HSE06 gives CuLuS₃Sr (Cmcm, No. 63) a computed electronic band gap of 2.3 eV.

r2SCAN gives Ni₃O₈SbZn₂ (P4₃32, No. 212) a V/N of 11 Å³ per atom.

RPBE gives the (201) surface of Mg2Pd5Tl (Pbam) a ΔE_CO* (RPBE) of -1.54 eV.

r²SCAN+rVV10 predicts that BaF₅Mn (P2₁2₁2₁, No. 19) has a crystallographic density D_x of 4.93 g/cc, an energy relative to the most stable decomposition products of -36 meV atom⁻¹ and a cohesive energy of the solid of 4.97 eV atom⁻¹.

r²SCAN+rVV10 gives PRhTa (Pnma, No. 62) a bulk modulus B_0 of 266 GPa.

r²SCAN+U+rVV10 predicts that MgNbOF₅·4H₂O (P2₁, No. 4) has a formation energy per atom of -2.0 eV atom⁻¹.

r2SCAN gives the (001) surface of SrCo2As2 (I4/mmm) a meta-GGA (r2SCAN) adsorption energy for *O of -0.571 eV.

r²SCAN+U predicts that a (001)-oriented CoMn₂O₄ surface (I4₁/amd, No. 141) (remark: may be polar) has a surface formation energy of 1.2 J/m^2.

r²SCAN+rVV10 gives Sb(BF4)F4 (P21/c) a crystallographic density D_x of 3.78 g/cc, an energy relative to the most stable decomposition products of 25 meV atom⁻¹ and a cohesive energy of the solid of 4.26 eV atom⁻¹.

r2SCAN gives GdO₆SbTi (Pna2₁, No. 33) (remark: the magnetic order is undecided) a largest local moment of 6.88 μB, a μ_0M_s of 0.00 T and an energetic preference for ferromagnetism over the lowest-lying alternative ordering of -1 meV per magnetic atom.

RPBE predicts that a (0001)-oriented Ba₂CuZn surface (P6₃/mmc, No. 194) (remark: on (0001), next to Ba and Zn) has a dissociative chemisorption energy of H₂ with fragments on neighbouring sites at the RPBE level of -0.27 eV.

r2SCAN predicts that HRh₆Zr₂ (Fm3̄m, No. 225) has a V/N of 14 Å³ per atom.